DFT results

r2SCAN + Boltzmann transport run on Nb5B6 (space group Cmmm), with b the longer of the a and b axes (remark: this method missed its lab check) finished: phonon-limited resistivity at 673 K (along a) = 30.3 μΩ cm, phonon-limited resistivity at 673 K (along b) = 34.2 μΩ cm, phonon-limited resistivity at 673 K (along c) = 38.1 μΩ cm, phonon-limited resistivity at 673 K (averaged over directions) = 33.9 μΩ cm